{"compound": "Ce4NiSb4", "space_group": "I-42m", "method": "LDA", "ΔHf [eV per atom]": -0.89}
{"compound": "RbPaBr6", "space_group": "R-3m", "method": "vdW-DF-cx", "ΔHf [eV per atom]": -1.54}
{"compound": "ikunolite (Bi4S3)", "method": "r2SCAN+D4", "ΔHf [eV per atom]": -0.28}
{"compound": "Sn2NaI4Br", "space_group": "Cmcm, #63", "method": "r²SCAN", "ΔHf [eV per atom]": -0.79}
{"compound": "AlFeMn2Zr2", "space_group": "Cmcm, #63", "method": "r²SCAN", "ΔHf [eV per atom]": -0.27}
{"compound": "SnAl2ZnAs4", "space_group": "I-42m, #121", "method": "HSE06", "ΔHf [eV per atom]": -0.43}
{"compound": "BeCuAgSiTe4", "space_group": "I-4, #82", "method": "HSE06+D3", "ΔHf [eV per atom]": -0.14}
{"compound": "GaZrSc3Si2Te", "space_group": "Cmcm, #63", "method": "r2SCAN+rVV10", "ΔHf [eV per atom]": -0.96}
{"compound": "Fe2Se3O10", "space_group": "P-1, #2", "method": "r2SCAN+U", "ΔHf [eV per atom]": -1.13}
{"compound": "cubic hafnium vanadate", "space_group": "Pa-3, #205", "method": "HSE06", "ΔHf [eV per atom]": -2.82}
{"compound": "NiAuSn2", "space_group": "P-3m1", "method": "r²SCAN", "ΔHf [eV per atom]": -0.20}
{"compound": "ZnBa2N2", "space_group": "I4/mmm, #139", "method": "r²SCAN", "ΔHf [eV per atom]": -0.61}
{"compound": "sillenite Bi12GeO20", "method": "r2SCAN+rVV10", "ΔHf [eV per atom]": -1.43}
{"compound": "AlLa3C3", "space_group": "Pmma, #51", "method": "r2SCAN+rVV10", "ΔHf [eV per atom]": -0.37}
{"compound": "GeSbTe3", "space_group": "R3m, #160", "method": "r2SCAN+rVV10", "ΔHf [eV per atom]": -0.06}
{"compound": "Pt5Ni3P3", "space_group": "I41md, #109", "method": "r²SCAN", "ΔHf [eV per atom]": -0.39}
{"compound": "HgCd4Te5", "space_group": "R3m", "method": "HSE06+D3", "ΔHf [eV per atom]": -0.41}
{"compound": "Ni5PdBe4Zn3", "space_group": "I4mm", "method": "r²SCAN", "ΔHf [eV per atom]": -0.36}
{"compound": "ZrBaSb", "space_group": "P4/nmm, #129", "method": "r²SCAN", "ΔHf [eV per atom]": -0.83}
{"compound": "WMn2Si", "space_group": "Fm-3m, #225", "method": "r²SCAN", "ΔHf [eV per atom]": -0.13}
{"compound": "MgScReN4", "space_group": "Imma", "method": "r²SCAN", "ΔHf [eV per atom]": -0.93}
{"compound": "Ga5Cu3As2Te6", "space_group": "I-43m, #217", "method": "r2SCAN+rVV10", "ΔHf [eV per atom]": -0.34}
{"compound": "Na4Cr5O10", "space_group": "C2/m", "method": "r2SCAN+U", "ΔHf [eV per atom]": -2.24}
{"compound": "ThSbSe", "space_group": "P4/nmm, #129", "method": "r²SCAN", "ΔHf [eV per atom]": -1.45}